Simulation summary

Cd2Br3Cl3 (C2), at 1 GPa
functional: PET-OMAD-S (machine-learned potential)
cell volume per atom: 28.3 Å3/atom

HfAg2 (P6/mmm)
functional: r2SCAN
cell volume per atom: 18.3 Å3/atom